Crystal  Symmetry  Theory  Density of electronic states at ε$_{F}$ [per eV per atom]
BaSnSe₂F  P4/nmm  r²SCAN+rVV10  0.31
beta-LaNiSb$_{3}$  -  r2SCAN meta-GGA  0.27
Zr$_{2}$Ti$_{2}$Co  C2/m, monoclinic  r2SCAN meta-GGA  1.22
TiFe$_{2}$Zn  P4/mmm, tetragonal  r2SCAN meta-GGA  0.57
PdAuGa  P-62m, hexagonal  r2SCAN meta-GGA  0.18
Bi2HgNpO8  Cmmm  r2SCAN meta-GGA  0.14
ZrRh2Si2  I4/mmm  r2SCAN meta-GGA  0.35
Y4Ni11In20  C2/m  r2SCAN meta-GGA  0.38
CsCuPaTe$_{4}$  P2$_{1}$/m, monoclinic  r²SCAN+rVV10  0.17
BaLaCo$_{4}$P$_{4}$  P4/mmm, tetragonal  r2SCAN meta-GGA  0.46
ZrTiNi  Pnma, orthorhombic  r2SCAN meta-GGA  0.82
K$_{2}$PaIr$_{3}$O$_{12}$  C2, monoclinic  r2SCAN meta-GGA  0.19
TiCu4ZnAl2  I41/amd  r2SCAN meta-GGA  0.19
stannite Cu$_{2}$ZnGeTe$_{4}$  -  r²SCAN+rVV10  0.036
Hf$_{3}$Co$_{7}$Ni$_{2}$  R-3m, rhombohedral  r2SCAN meta-GGA  0.55
Zr$_{2}$Zn  I4/mcm, tetragonal  r2SCAN meta-GGA  0.77
FrYbCdTe$_{3}$  Cmcm, orthorhombic  r²SCAN+rVV10  0.67
CaY2CuAu2In3  Amm2  r2SCAN meta-GGA  0.45
Zr$_{4}$GeAs  P4/mcc, tetragonal  r2SCAN meta-GGA  0.33
NbCrB$_{4}$  P6/mmm, hexagonal  r2SCAN meta-GGA  0.24
Sr2Au3GaAl4  P-4m2  r2SCAN meta-GGA  0.42
KHf$_{2}$S$_{4}$  P2/m, monoclinic  r²SCAN+rVV10  0.31
Sc6RuZn3  P21/m  r2SCAN meta-GGA  0.41
RhIr$_{2}$B$_{2}$  P2$_{1}$/m, monoclinic  r2SCAN meta-GGA  0.52
SrYAu$_{2}$Ga$_{4}$  Amm2, orthorhombic  r2SCAN meta-GGA  0.22
La$_{5}$Ir$_{2}$Zn$_{5}$  C2/m, monoclinic  r2SCAN meta-GGA  0.88
La$_{3}$MgPd$_{8}$  R3m, rhombohedral  r2SCAN meta-GGA  0.37
V$_{2}$FeCo$_{2}$  Cmc2$_{1}$, orthorhombic  r2SCAN meta-GGA  0.61
Mn$_{2}$Al$_{3}$  P4$_{1}$32, cubic  r2SCAN meta-GGA  0.42
Y$_{2}$ScRh$_{3}$  Cmmm, orthorhombic  r2SCAN meta-GGA  0.38
Mn3Pt12Au  P4/mmm  r2SCAN meta-GGA  0.77
K2US3  C2/m  r²SCAN+rVV10  0.14